Simulation summary

According to HSE, substitutional Ga on the Sn site adjacent to a S vacancy in freestanding single-layer 1T-SnS₂ (remark: not checked against measurements) has a formation energy when neutral (from solid Ga, α-Sn and α-S) of 1.21 eV.
According to HSE, Se on S's site in free-standing monolayer PdS2 (pentagonal) (remark: a hybrid suits the metal reservoir poorly; a lower bound, as the guest's own compounds aren't counted; not checked against measurements) has a formation energy when neutral (S-rich, with Se from solid Se) of 0.05 eV and a formation energy when neutral (Pd-rich, with Se from solid Se) of -0.59 eV.
According to HSE, an adatom of W on free-standing monolayer WSe2 (2H) under 2% biaxial compression (remark: the same atoms are lower as another defect; not checked against measurements) has a formation energy when neutral (from bcc W) of 7.11 eV, a formation energy when neutral (W-rich) of 7.11 eV and a formation energy when neutral (Se-rich) of 9.02 eV.
According to rev-vdW-DF2, a single Sb-for-B substitution adjacent to adsorbed atomic hydrogen in a monolayer of hexagonal BN in vacuum (remark: depends on the cell's size; a lower bound, as the guest's own compounds aren't counted; not checked against measurements) has a formation energy when neutral (B-rich, with Sb from solid Sb and H from H2 gas) of 5.01 eV and a formation energy when neutral (N-rich, with Sb from solid Sb and H from H2 gas) of 2.46 eV.